{"compound": "Sr3ZnGa", "space_group": "Cmcm", "method": "r²SCAN+rVV10", "elastic shear modulus [GPa]": 16.3, "E-modulus [GPa]": 39.8, "Poisson's ratio": 0.22, "crystallographic density D_x [g/cm3]": 3.95, "K [GPa]": 23.5, "universal elastic anisotropy (A_U)": 0.23}
{"compound": "Rb2Si2S5", "space_group": "C2/c", "method": "r²SCAN+rVV10", "elastic shear modulus [GPa]": 8.3, "E-modulus [GPa]": 21.7, "Poisson's ratio": 0.30, "crystallographic density D_x [g/cm3]": 2.62, "K [GPa]": 17.3, "universal elastic anisotropy (A_U)": 0.51}
{"compound": "BaBi6O4(AsO4)4", "space_group": "P-1", "method": "r2SCAN meta-GGA", "elastic shear modulus [GPa]": 30.0, "E-modulus [GPa]": 76.0, "Poisson's ratio": 0.27, "crystallographic density D_x [g/cm3]": 7.18, "K [GPa]": 53.2, "universal elastic anisotropy (A_U)": 0.90}
{"compound": "Mn₃TeO₈", "space_group": "Cmc2₁, #36", "method": "r²SCAN+U", "elastic shear modulus [GPa]": 65.1, "E-modulus [GPa]": 166, "Poisson's ratio": 0.27, "crystallographic density D_x [g/cm3]": 5.05, "K [GPa]": 121, "universal elastic anisotropy (A_U)": 0.05}